DFT results

Calculations on gaseous InFBr2 (name: dibromofluoroindium) with ωB97M-V without VV10//ωB97X-D3(BJ) yield a dipole moment of 1.43 D.

Calculations on gaseous ReI4 with PBE0-D3(BJ) (remark: a ground state's spin is unsure) yield a dipole moment of 0.00 D, a HOMO energy of -6.32 eV, a theoretical HOMO-LUMO gap of 2.45 eV, a zero-point energy of 6.3 kJ/mol, a standard entropy at 298 K of 449 J/(mol K) and a harmonic wavenumber of the strongest infrared band of 211 cm-1.

With scalar-relativistic r²SCAN, we obtain for an isolated system of one neutral cesium atom and one neutral bismuth atom (lowest state identified, negative values mean the bismuth end is negative) a dipole moment (0.4 Å apart) of -4.65 D, a dipole moment (0.45 Å apart) of -4.77 D, a dipole moment (0.5 Å apart) of -3.34 D, a dipole moment (0.6 Å apart) of -1.03 D, a dipole moment (0.7 Å apart) of 0.14 D and a dipole moment (0.8 Å apart) of 0.63 D.

With PBE0-D3(BJ), we obtain for gaseous Ag(OMe) a dipole moment of 4.21 D, a HOMO energy of -6.22 eV, a theoretical HOMO-LUMO gap of 3.43 eV, a zero-point energy of 105.3 kJ/mol, a standard entropy at 298 K of 295 J/(mol K) and a harmonic wavenumber of the strongest infrared band of 2940 cm-1.

With ωB97X-D3(BJ), we obtain for gaseous MoO(OSiF(OSiH3)2)Cl3 a dipole moment of 2.48 D.

With ωB97X-D3(BJ), we obtain for gaseous Mo(NH2NH)(CO)2(NO) a dipole moment of 5.65 D.

Calculations on gaseous GaCH6N, the monomer of Ga3(CH4N)3H6 (CH4N has SMILES C[NH-]) (from the crystal with space group Pna21, 4 formula units per primitive cell) with rev-vdW-DF2 yield a dipole moment of 1.01 D.

With ωB97X-D3(BJ), we obtain for gaseous MoO(SiClF2)Cl3 a dipole moment of 1.24 D.

With ωB97M-V without VV10//ωB97X-D3(BJ), we obtain for gaseous As(OMe)3 (name: trimethoxyarsine) a dipole moment of 1.41 D.

With ωB97M-V without VV10//ωB97X-D3(BJ), we obtain for gaseous ZnMe(NC4H8) (name: methyl(pyrrolidino)zinc) a dipole moment of 0.29 D.

Calculations on gaseous C7F8 (name: octafluorotoluene) with ωB97M-V without VV10//ωB97X-D3(BJ) yield a dipole moment of 0.98 D and a mean static electronic polarizability of 13.0 Å³.

With ωB97M-V without VV10//ωB97X-D3(BJ), we obtain for gaseous Sn(tBu)(NMe2) (name: (tert-butyl)(dimethylamido)tin) a dipole moment of 0.66 D.

With ωB97M-V without VV10//ωB97X-D3(BJ), we obtain for gaseous WF2Cl4 (name: tetrachlorodifluorotungsten) a dipole moment of 0.00 D.

With ωB97M-V without VV10//ωB97X-D3(BJ), we obtain for gaseous In(EtCp)Me2 (name: (ethylcyclopentadienyl)dimethylindium) a dipole moment of 1.45 D.

Calculations on gaseous RhH(C2H4)(NH2)Cp with ωB97X-D3(BJ) yield a dipole moment of 2.86 D.

With scalar-relativistic r²SCAN, we obtain for an isolated system of one neutral copper atom and one neutral cesium atom (lowest state identified, negative values mean the cesium end is negative) a dipole moment (2.4 Å apart) of 7.18 D.

With scalar-relativistic r²SCAN, we obtain for an isolated system of one neutral ruthenium atom and one neutral lutetium atom (lowest state identified, negative values mean the lutetium end is negative) a dipole moment (0.8 Å apart) of 2.29 D, a dipole moment (0.9 Å apart) of 2.51 D, a dipole moment (1 Å apart) of 2.78 D, a dipole moment (1.1 Å apart) of 2.92 D, a dipole moment (1.2 Å apart) of 2.82 D and a dipole moment (1.3 Å apart) of 2.42 D.

With ωB97M-V without VV10//ωB97X-D3(BJ), we obtain for gaseous Rh(hfac)(CO) (name: carbonyl(hexafluoroacetylacetonato)rhodium) a dipole moment of 1.45 D.

With ωB97M-V without VV10//ωB97X-D3(BJ), we obtain for gaseous Si(CF3)F (name: fluoro(trifluoromethyl)silicon) a dipole moment of 2.11 D.

Calculations on gaseous VBr with PBE0-D3(BJ) yield a dipole moment of 4.63 D, a HOMO energy of -5.65 eV, a theoretical HOMO-LUMO gap of 3.22 eV, a zero-point energy of 1.8 kJ/mol, a standard entropy at 298 K of 266 J/(mol K) and a harmonic wavenumber of the strongest infrared band of 305 cm-1.

With PBE0-D3(BJ), we obtain for gaseous [Sc(NEtMe)3]2 a dipole moment of 0.64 D, a HOMO energy of -5.57 eV, a theoretical HOMO-LUMO gap of 5.02 eV, a zero-point energy of 1732.0 kJ/mol, a standard entropy at 298 K of 969 J/(mol K) and a harmonic wavenumber of the strongest infrared band of 2942 cm-1.

With scalar-relativistic r²SCAN, we obtain for an isolated system of one neutral helium atom and one neutral iridium atom (lowest state identified, negative values mean the iridium end is negative) a dipole moment (2.4 Å apart) of -0.62 D, a dipole moment (2.6 Å apart) of -0.42 D and a dipole moment (2.8 Å apart) of -0.28 D.

Calculations on gaseous Rh(C2H4)(C2H5)CpI with ωB97X-D3(BJ) yield a dipole moment of 5.46 D.

With ωB97M-V without VV10//ωB97X-D3(BJ), we obtain for gaseous AsH2(SiMe3) (name: (trimethylsilyl)arsine) a dipole moment of 1.44 D.

Calculations on gaseous SiMe3(NHiPr) with PBE0-D3(BJ) yield a dipole moment of 0.44 D, a HOMO energy of -6.34 eV, a theoretical HOMO-LUMO gap of 6.08 eV, a zero-point energy of 580.8 kJ/mol, a standard entropy at 298 K of 464 J/(mol K) and a harmonic wavenumber of the strongest infrared band of 850 cm-1.

Calculations on gaseous MoI3 with PBE0-D3(BJ) yield a dipole moment of 0.00 D, a HOMO energy of -6.86 eV, a theoretical HOMO-LUMO gap of 3.00 eV, a zero-point energy of 5.1 kJ/mol and a standard entropy at 298 K of 393 J/(mol K).

With ωB97M-V without VV10//ωB97X-D3(BJ), we obtain for gaseous InBr3(OMe2) (name: tribromo(dimethyl ether)indium) a dipole moment of 5.14 D.

With ωB97M-V without VV10//ωB97X-D3(BJ), we obtain for gaseous InH2(NEt2) (name: (diethylamido)dihydridoindium) a dipole moment of 0.55 D.

With ωB97M-V without VV10//ωB97X-D3(BJ), we obtain for gaseous Li(allyl) (name: (allyl)lithium) a dipole moment of 3.70 D.

Calculations on gaseous Mg(acac)2(CO) (acac: acetylacetonato) with PBE0-D3(BJ) yield a dipole moment of 0.42 D, a HOMO energy of -6.60 eV, a theoretical HOMO-LUMO gap of 5.36 eV, a zero-point energy of 610.2 kJ/mol, a standard entropy at 298 K of 635 J/(mol K) and a harmonic wavenumber of the strongest infrared band of 1653 cm-1.

With scalar-relativistic r²SCAN, we obtain for an isolated system of one neutral zinc atom and one neutral lead atom (lowest state identified, negative values mean the lead end is negative) a dipole moment (1.4 Å apart) of 0.33 D, a dipole moment (1.5 Å apart) of 0.12 D, a dipole moment (1.6 Å apart) of -0.07 D, a dipole moment (1.8 Å apart) of -0.40 D, a dipole moment (2 Å apart) of -0.66 D and a dipole moment (2.2 Å apart) of -0.85 D.

Calculations on gaseous IrClBr (name: bromochloroiridium) with ωB97M-V without VV10//ωB97X-D3(BJ) yield a dipole moment of 0.42 D.